Calculated properties

Calculations on Cu3Au-type ZrIr3 (P = 2 GPa) with r2SCAN yield an elastic constant C44 of 219.1 GPa, a Poisson's ratio (Hill average) of 0.262, a longitudinal speed of sound in a polycrystal of 5.391 km/s, a transverse speed of sound in a polycrystal of 3.060 km/s and an elastic Debye temperature of 407.4 K.
With PET-MAD-S 1.6 (machine-learned potential), we obtain for Cd2SnSSe2 (P-3m1) an elastic constant C44 of 30.33 GPa, a Poisson's ratio (Hill average) of 0.312, a longitudinal speed of sound in a polycrystal of 3.974 km/s, a transverse speed of sound in a polycrystal of 2.078 km/s and an elastic Debye temperature of 242.2 K.
With HSE06, we obtain for TiTaNiAl5 (P4/mmm) (remark: doubtful) an elastic constant C44 of 76.98 GPa, a Poisson's ratio (Hill average) of 0.271, a longitudinal speed of sound in a polycrystal of 5.998 km/s, a transverse speed of sound in a polycrystal of 3.363 km/s and an elastic Debye temperature of 449.2 K.
Calculations on Cr5W2 (I4/mmm) with PET-OMat-S (machine-learned potential) yield an elastic constant C44 of 91.07 GPa, a Poisson's ratio (Hill average) of 0.285, a longitudinal speed of sound in a polycrystal of 5.579 km/s, a transverse speed of sound in a polycrystal of 3.059 km/s and an elastic Debye temperature of 431.3 K.
Calculations on ZrNb2SiC4 (P3m1) with MACE-MPA-0 (machine-learned potential) yield an elastic constant C44 of 37.00 GPa, a Poisson's ratio (Hill average) of 0.385, a longitudinal speed of sound in a polycrystal of 6.316 km/s, a transverse speed of sound in a polycrystal of 2.735 km/s and an elastic Debye temperature of 384.1 K.
With PET-OMat-S (machine-learned potential), we obtain for MgZn3S3Te (R3m) an elastic constant C44 of 24.26 GPa, a Poisson's ratio (Hill average) of 0.289, a longitudinal speed of sound in a polycrystal of 4.757 km/s, a transverse speed of sound in a polycrystal of 2.593 km/s and an elastic Debye temperature of 302.2 K.
With PBEsol, we obtain for Y4CSn2 (I4/mmm) an elastic constant C44 of 25.50 GPa, a Poisson's ratio (Hill average) of 0.254, a longitudinal speed of sound in a polycrystal of 4.788 km/s, a transverse speed of sound in a polycrystal of 2.751 km/s and an elastic Debye temperature of 310.1 K.
Calculations on FrKNaP (P-3m1) with PBEsol yield an elastic constant C44 of 3.34 GPa.
With r2SCAN, we obtain for ZrIrCo4 (F-43m) an elastic constant C44 of 83.28 GPa, a largest spin moment on one atom of 1.866 μB, an orbital moment of the most magnetic element of 0.066 μB, a Poisson's ratio (Hill average) of 0.332, a longitudinal speed of sound in a polycrystal of 5.399 km/s and a transverse speed of sound in a polycrystal of 2.707 km/s.
With GFN1-xTB (tight binding), we obtain for W3Se4 (R-3) an elastic constant C44 of 30.11 GPa, a Poisson's ratio (Hill average) of 0.304, a longitudinal speed of sound in a polycrystal of 2.380 km/s, a transverse speed of sound in a polycrystal of 1.264 km/s and an elastic Debye temperature of 152.5 K.
Calculations on NpI3 (P63/m) with SevenNet-0+D3(BJ) (machine-learned potential) yield an elastic constant C44 of 24.27 GPa, a Poisson's ratio (Hill average) of 0.261, a longitudinal speed of sound in a polycrystal of 2.517 km/s, a transverse speed of sound in a polycrystal of 1.432 km/s and an elastic Debye temperature of 143.9 K.
With PET-OMat-S (machine-learned potential), we obtain for Mg3NiAu2 (P4/mmm) an elastic constant C44 of 54.15 GPa, a Poisson's ratio (Hill average) of 0.327, a longitudinal speed of sound in a polycrystal of 3.777 km/s, a transverse speed of sound in a polycrystal of 1.914 km/s and an elastic Debye temperature of 250.0 K.
With SevenNet-l3i5 (machine-learned potential), we obtain for V5ReFe4 (P4/mmm) an elastic constant C44 of 32.95 GPa, a Poisson's ratio (Hill average) of 0.412, a longitudinal speed of sound in a polycrystal of 5.299 km/s, a transverse speed of sound in a polycrystal of 2.050 km/s and an elastic Debye temperature of 299.1 K.
Calculations on FeNiLi2 (P4mm) with PET-OMat-S (machine-learned potential) yield an elastic constant C44 of 16.76 GPa, a Poisson's ratio (Hill average) of 0.283, a longitudinal speed of sound in a polycrystal of 4.177 km/s, a transverse speed of sound in a polycrystal of 2.296 km/s and an elastic Debye temperature of 321.6 K.
Calculations on IrCu5Al (R3m) with PET-OMAD-S (machine-learned potential) yield an elastic constant C44 of 55.73 GPa, a Poisson's ratio (Hill average) of 0.327, a longitudinal speed of sound in a polycrystal of 4.940 km/s, a transverse speed of sound in a polycrystal of 2.503 km/s and an elastic Debye temperature of 361.2 K.
With PET-OMat-S (machine-learned potential), we obtain for Ti2CoNi (I4/mmm) an elastic constant C44 of 58.74 GPa, a Poisson's ratio (Hill average) of 0.374, a longitudinal speed of sound in a polycrystal of 5.458 km/s, a transverse speed of sound in a polycrystal of 2.449 km/s and an elastic Debye temperature of 345.9 K.